First-principles data

Compound, Space group, Method, Calculated smallest valence-to-conduction band gap at the same k-point [eV]
Ca3SeTe2, P-6m2, GW (G0W0 from PBE), 3.824
Pb₆S₅Se, "P-3m1, No. 164", WC, 0.180